First-principles data

Se on S's site beside a vacancy of S in the same plane in free-standing monolayer 2H-WS2 by HSE06 => lowest-energy charge state for a mid-gap Fermi level 0.00 e, highest stable charge state 0.00 e, smallest stable q (signed) -1 e
tetragonal PbTiO3 (#99), P atom occupying an O lattice site, 2c Wyckoff site, 2 Ti neighbors at an average of 1.97 Å, chemical potentials referenced to the elemental phases (Δμi = 0) by HSE06 (remark: an unsure finite-size correction; not checked against measurements) => defect charge state q (EF at midgap) 7 e